First-principles data

formula & system & functional & remark & ΔE$_{ads}$ relative to the clean surface (positive = weaker adsorption) [eV] \\
\hline
HCOO on C$_{6}$H$_{6}$/Mo(110) at a precoverage of 1.7 C$_{6}$H$_{6}$/nm² & 1.75 nm² cell & r2SCAN+rVV10//rev-vdW-DF2 & the same calculation in rev-vdW-DF2 missed its lab check on clean surfaces; the clean surface's cell may differ in width & -0.05 \\
CH$_{3}$CH$_{2}$I on Ru(0001) precovered with C(CH2)3 (trimethylenemethane) at 2.9 per nm² & 1.02 nm² cell, tmm: trimethylenemethane & rev-vdW-DF2 & this method missed its lab check on clean surfaces; it binds differently on the clean surface & 1.08 \\
Ru(tmm)(CO)3 adsorbed on Al-terminated RuAl(100) precovered with 14.9 Al per nm² & 1.61 nm² cell, tmm: trimethylenemethane & RPBE//rev-vdW-DF2 & the same calculation in rev-vdW-DF2 missed its lab check on clean surfaces; the surface itself rearranges; an adsorbed state may be short-lived; the layer is metastable; it binds differently on the clean surface & 0.69 \\
SiH$_{4}$ adsorbed on Si-terminated CoSi$_{2}$(111) precovered with 2.7 (Cp) per nm² & 1.49 nm² cell & optB88-vdW//rev-vdW-DF2 & the same calculation in rev-vdW-DF2 missed its lab check on clean surfaces; the search may have missed a lower arrangement of the layer; the clean surface's cell may differ in width & -0.06 \\
MoBr$_{4}$ adsorbed on the Si-terminated (110) face of Mo$_{3}$Si after preadsorption of 7.4 CH$_{3}$ species per nm² & 1.35 nm² cell & rev-vdW-DF2 & this method missed its lab check on clean surfaces; it may split as it lands; the layer has a lower arrangement that the search missed; it binds differently on the clean surface & 3.16 \\
SiH$_{3}$ on the Si-terminated (111) facet of TiSi$_{2}$ (C54 structure) after preadsorption of 1.7 C$_{6}$H$_{6}$ per nm² & 1.82 nm² cell & r2SCAN+rVV10//rev-vdW-DF2 & the same calculation in rev-vdW-DF2 missed its lab check on clean surfaces; the clean surface's cell may differ in width & -0.03 \\
atomic H coadsorbed with acetylacetonate on Rh(211) (acac preadsorbed at 1.7 per nm²) & 1.78 nm² cell, acac: acetylacetonate & r2SCAN+rVV10//rev-vdW-DF2 & the same calculation in rev-vdW-DF2 missed its lab check on clean surfaces; the slab's lower magnetic state isn't used; the clean surface's cell may differ in width & -0.01 \\
SiH$_{2}$I on Si-terminated NbSi$_{2}$(10$\bar{1}$2) with 6.5 Br atoms per nm² preadsorbed & 1.53 nm² cell & RPBE//rev-vdW-DF2 & the same calculation in rev-vdW-DF2 missed its lab check on clean surfaces; the surface itself rearranges; the layer rearranges into a higher form than its reference, and a lower one may exist; a bond is so stretched that an adsorbate may be little more than its pieces; the clean surface was searched harder than the layer & 1.54 \\
Ir(hfac)(CO)2 adsorbed on Ir(211) precovered with 5.5 O per nm² & 1.82 nm² cell, hfac: hexafluoroacetylacetonate & optB88-vdW//rev-vdW-DF2 & the same calculation in rev-vdW-DF2 missed its lab check on clean surfaces; the layer rearranges into a higher form than its reference, and a lower one may exist; an adsorbed state may be short-lived; the search may have missed a lower arrangement of the layer & 2.49 \\
TaI$_{5}$ on Al-terminated Al$_{3}$Ta(110) with 17.2 H atoms per nm² preadsorbed & 1.4 nm² cell & optB88-vdW//rev-vdW-DF2 & the same calculation in rev-vdW-DF2 missed its lab check on clean surfaces; the surface itself rearranges; it may split as it lands; an adsorbed state may be short-lived; the search may have missed a lower arrangement of the layer; may include a further rebuilding of the surface; it binds differently on the clean surface & 0.63 \\
Al(CH3CH(CH2)CH3)3 adsorbed on Al/Sc-terminated Al3Sc(111) precovered with 2.5 (Cp) per nm² & 2.03 nm² cell & optB88-vdW//rev-vdW-DF2 & the same calculation in rev-vdW-DF2 missed its lab check on clean surfaces; it binds differently on the clean surface & 0.20 \\
Ni(acac)2 adsorbed on Ni/Si-terminated NiSi(111) precovered with 3.9 I per nm² & 1.54 nm² cell, acac: acetylacetonate & r2SCAN+rVV10//rev-vdW-DF2 & the same calculation in rev-vdW-DF2 missed its lab check on clean surfaces; it binds differently on the clean surface & 0.52 \\